tetragonal RuIn2 in P4/mmm was studied in r2SCAN+SOC, where its atomic volume equals 21.0 Å^3/atom. cubic HfFeRhAl in F-43m was studied in AM05, where its density of states N(E) averaged over approximately E_F ± 0.2 eV equals 0.104 states/eV per atom. Within HSE06 hybrid DFT, tetragonal Ta4CoW5 in P4/mmm (at the lattice parameters of Ta4NbW5) is found to have a density of states N(E) averaged over approximately E_F ± 0.2 eV of 0.475 states/eV per atom, a spin polarization ratio near the Fermi energy of 3.28 % and a maximum local spin moment of 2.086 Bohr magnetons. Within rSCAN, tetragonal V5Cr3 in P4/mmm (remark: doubtful: it includes the strain energy of another functional's geometry) is found to have a ΔE_f of 0.02 eV atom⁻¹. Within r2SCAN meta-GGA, monoclinic FeBi2F8 in C2/m is found to have an atomic volume of 14.5 Å^3/atom. Pb2Sn3HgTe6 in C2/m (-0.8% uniaxial strain along [010]) was studied in r2SCAN meta-GGA, where its lattice parameter a equals 19.88 angstrom, its lattice constant b equals 4.482 angstrom, its c lattice constant equals 8.975 angstrom, its ρ equals 7.404 g cm⁻³, its nearest-neighbor distance averaged over all atoms equals 3.142 angstrom and its smallest first-neighbour distance of mercury equals 3.144 angstrom. tetragonal In2VAsO8 in I-4 was studied in CHGNet 0.3.0 (machine-learned potential) (remark: without LO-TO splitting), where its highest Γ-point phonon frequency equals 724 cm⁻¹. orthorhombic CaPdAu in Imma was studied in SevenNet-0 (machine-learned potential) (remark: without LO-TO splitting), where its highest Γ-point phonon frequency equals 202 cm⁻¹. anti-La2O3-type Mg3N2 (-1.5% (11-20) biaxial strain) was studied in BLYP, where its average electron effective mass equals 0.19 m_e. Within HSE06 hybrid DFT, tetragonal ordered MgSe0.5S0.5 in P-4m2 (-3% uniaxial strain parallel to [100]) (remark: doubtful) is found to have a hole effective mass (harmonic mean over directions) of 0.604 m_e. Within r2SCAN+rVV10, bcc La (remark: doubtful: the cell is unstable against strain in DFT) is found to have an elastic tensor component C11 of -18.16 GPa, an elastic tensor component C12 of 47.92 GPa and an elastic tensor component C44 of 4.11 GPa. Experiment gives La (Im-3m) a C44 of 10 GPa (bcc, bcc phase, stabilised by temperature). orthorhombic ordered Ba0.5Sr0.5PtPb3 in Amm2 was studied in PET-OMAD-S (machine-learned potential) (remark: without LO-TO splitting), where its highest Γ-point phonon frequency equals 146 cm⁻¹.